Calculated properties

Crystal & Symmetry & Case & expt. & Theory & Remark & Result \\
\hline
CsAgAu2Se2 & C2/c & - & - & GGA-PBEsol & - & enthalpy of formation -0.4 eV atom⁻¹ \\
tellurantimony (Sb2Te3) & - & +2.4% [11-20]/[1-100] shear strain & - & evGW0@r2SCAN & - & calculated smallest direct gap 0.285 eV \\
wurtzite CdO & P63mc & Cmc21 symmetry before relaxation & CdO (Fm-3m): bulk modulus 140 GPa & r²SCAN & - & bulk modulus 101 GPa \\
C10H6N2O4 & P-1 & under an applied pressure of 3 GPa & - & r2SCAN+D3(BJ) & without LO-TO splitting & highest Γ-point phonon frequency 3307 cm⁻¹ \\
BaAg2IrF8 & P2/m & - & - & r²SCAN & - & lattice constant a 4.410 angstrom; lattice parameter b 7.690 angstrom; c-axis length 5.487 angstrom; volumetric mass density 6.278 g/cm3; mean distance to the closest neighbouring atom 2.156 angstrom; conventional-cell β 97.69 deg \\
Cd3P2O8 & P-1 & - & - & MACE-MPA-0 (machine-learned potential) & - & bulk modulus 58 GPa \\
LaCoSnN & P4/nmm & - & - & r²SCAN & - & volumetric mass density 7.436 g/cm3; mean distance to the closest neighbouring atom 2.294 angstrom; lattice constant a 3.935 angstrom; c-axis length 9.535 angstrom; mean first-shell distance at the Sn site 2.167 angstrom \\
NbW2Mo8 & C2/m & -2.4% biaxial strain in the (010) plane & - & r²SCAN & - & lattice constant a 9.770 angstrom; lattice parameter b 3.219 angstrom; c-axis length 11.15 angstrom; volumetric mass density 12.06 g/cm3; mean distance to the closest neighbouring atom 2.700 angstrom; shortest Nb–neighbor distance in the first coordination shell 2.727 angstrom \\
IrCo3 & Pm-3m & keeping the IrPd3 lattice & - & r2SCAN+rVV10 & - & average Fermi velocity 3.706 10⁵ m/s; spin polarization near the Fermi level -70.67 %; largest on-site spin moment 2.209 μB \\
Ti2CoCu & I4/mmm & - & - & PET-OMat-S (machine-learned potential) & - & Voigt–Reuss–Hill shear modulus 44.64 GPa; aggregate Young's modulus Y (VRH) 120.1 GPa; elastic constant C11 187.3 GPa; elastic constant C12 86.79 GPa; elastic constant C13 115.8 GPa; elastic constant C33 153.3 GPa \\
Zr3MoCN3 & P4/mmm & - & - & MS-PBEl & - & enthalpy of formation -1.1 eV atom⁻¹ \\
Gd2YMn4Sn4 & Immm & - & - & PET-OMat-S (machine-learned potential) & not the ground state; without LO-TO splitting & highest Γ-point phonon frequency 217 cm⁻¹ \\